DFT results

compound & method & magnetic moment per atom [μB/atom] & experiment \\
\hline
B20 MnSi & PBE+D3 & 0.47 & saturation moment per atom = 0.2 μB (below Curie temperature) \\